At the r2SCAN level, Ac4GeSe3 in No. 166 shows a shear modulus of 32 GPa and a Young's modulus of 82 GPa.
According to r2SCAN, Ca3Pd2Bi3 in No. 63 has a shear modulus of 25 GPa and a Young's modulus of 66 GPa.
At the r2SCAN level, Dy3Co2Ge4 in No. 12 shows a shear modulus of 61 GPa and a Young's modulus of 152 GPa.
According to r2SCAN, SrAu2O4 in No. 88 has a shear modulus of 45 GPa and a Young's modulus of 119 GPa.
According to PBEsol, Sr4As2O in I4/mmm has a shear modulus of 35 GPa and a Young's modulus of 85 GPa.
At the r2SCAN level, Mg2Co5B4 in No. 69 shows a shear modulus of 102 GPa and a Young's modulus of 258 GPa.
At the r2SCAN+rVV10 level, LaPt2B2C in No. 139 shows a shear modulus of 84 GPa and a Young's modulus of 222 GPa.
At the r2SCAN level, Ga5P3Te3 in No. 25 shows a shear modulus of 37 GPa and a Young's modulus of 90 GPa.
At the r2SCAN level, WAs2 in No. 12 shows a shear modulus of 95 GPa and a Young's modulus of 238 GPa.
At the r2SCAN level, Li2CdSnTe4 in No. 82 shows a shear modulus of 11 GPa and a Young's modulus of 28 GPa.
According to r2SCAN, calcite CaCO3 in R-3c has a shear modulus of 34 GPa and a Young's modulus of 89 GPa. When it is measured, the shear modulus is 32 GPa (calcite, 298 K, polycrystalline average) and the Young's modulus is 88.3 GPa (polycrystal, pressed powder compact, 8 um particles, extrapolated to zero porosity, beam bending).
According to r2SCAN, La2SnO5 in No. 14 has a shear modulus of 48 GPa and a Young's modulus of 128 GPa.
According to r2SCAN, Sc4Ni2InSi4 in C2/m has a shear modulus of 76 GPa and a Young's modulus of 188 GPa.
At the r2SCAN+rVV10 level, SrSn3Se4 in No. 221 shows a shear modulus of 29 GPa and a Young's modulus of 73 GPa.
At the r2SCAN level, Rh2MoO6 in No. 136 shows a shear modulus of 69 GPa and a Young's modulus of 189 GPa.
At the r2SCAN level, Ba2CuIrO6 in No. 87 shows a shear modulus of 54 GPa and a Young's modulus of 141 GPa.